gas-phase reaction HfCp2(OiPr)2 → HfCp2(OH)(OiPr) + propene; r2SCAN-D4//PBE0-D3(BJ) (remark: not checked against measurements); enthalpy of reaction at 298 K 73.9 kJ/mol
gas-phase reaction AlMe2(NEt2) → AlMe2(NHEt) + C2H4; ωB97M(2)//PBE0-D3(BJ) (remark: not checked against measurements); enthalpy of reaction at 298 K 72.9 kJ/mol
the gas-phase reaction Sn(NEtMe)4 → Sn(NHMe)(NEtMe)3 + C2H4; ωB97M(2)//PBE0-D3(BJ) (remark: not checked against measurements); enthalpy of reaction at 298 K 82.6 kJ/mol
gas-phase reaction Nb((CH3)3CN)(N(CH3)2)3 → Nb((CH3)3CN)(N(CH3)2)2 + N(CH3)2; PBE0-D3(BJ) (remark: not checked against measurements); enthalpy of reaction at 298 K 334.6 kJ/mol; Δ_rS(298 K, 1 bar) 197 J/(mol K)
gas-phase reaction Al(C2H5)2F → Al(C2H5)F + C2H5; RPBE//PBE0-D3(BJ) (remark: not checked against measurements); enthalpy of reaction at 298 K 271.4 kJ/mol
the gas-phase reaction Ga(NHMe)3 → GaH(NHMe)2 + HN=CH2; CCSD(T)//PBE0-D3(BJ) (remark: not checked against measurements); enthalpy of reaction at 298 K 120.9 kJ/mol
gas-phase reaction Mo(OiPr)4 → MoH(OiPr)3 + Me2CO; ωB97M(2)//PBE0-D3(BJ) (remark: not checked against measurements; a ground state's spin is unsure); enthalpy of reaction at 298 K 115.0 kJ/mol
gas-phase reaction SnBr4 + H2O → SnBr3(OH) + HBr; ωB97M(2)//PBE0-D3(BJ) (remark: not checked against measurements); enthalpy of reaction at 298 K 71.2 kJ/mol